Computed values

A neutral Al-on-Y antisite in YRu3AlSi (P-6m2) (36-atom cell) was studied in DFT (PBEsol), where its near-Fermi-level density of states (DOS, window half-width ≈ 0.4 eV) equals 0.879 states/eV per atom. The point defect O_N (next to 3 Al and 1 In) in Sc2InAl3N6 (P31m) (1 in every 18 substituted) was studied in DFT (PBEsol), where its lattice parameter a equals 5.659 angstrom, its cell length c equals 5.431 angstrom, its average bond length at the dopant site (4 nearest neighbors) equals 2.103 angstrom and its change in average atomic volume equals 0.506 %. Within rev-vdW-DF2, the point defect Mg_Sc in ScGe2SbTe5 (P3m1) (1 in every 4 substituted) is found to have a substitution energy of 1.77 eV. YGaIn4N6 (P-3m1) was studied in DFT (PBEsol) (remark: doubtful), where its harmonic mean of the directional hole effective masses equals 1.314 mₑ. Within DFT (PBE), the (11-20) surface of LiGaAsI (R3m) (10.4 Å film) is found to have an electron affinity χ of 3.96 eV. A two-dimensional (2D) nanosheet of HfSeTe (P-3m1) (2 layers thick) was studied in DFT-LDA, where its near-Fermi-level density of states (DOS, window half-width ≈ 0.2 eV) equals 0.242 states/eV per atom. Within r2SCAN meta-GGA, Cd substituting for Al in a sheet of AlCl3 (1 in 8) (remark: doubtful: it includes the strain energy of another functional's geometry) is found to have a substitution energy of 4.20 eV. Within DFT (PBE), titanium (Ti) (Cmmm) (ε_biaxial = +3%, strain plane (10-10)) is found to have a near-Fermi-level density of states (DOS, window half-width ≈ 0.4 eV) of 1.220 states/eV per atom. Within PBE+D3(BJ), a two-dimensional (2D) nanosheet of rhombohedral tungsten(IV) sulfide (4 layers thick) is found to have a cleavage energy of 0.58 J m⁻². Within PW91, a neutral S interstitial in InPS4 (I-4) (30-atom cell, from the pure elements) (remark: doubtful: it includes the strain energy of another functional's geometry) is found to have a formation energy E_f of 0.99 eV. The (11-20) surface of Al2PAs (R3m) (11.8 Å film) was studied in DFT (PBE), where its ionization potential equals 5.49 eV. The (100) surface plane of theta-aluminum(III) oxide (22.7-Å-thick slab) was studied in DFT-LDA, where its ionization potential equals 7.03 eV.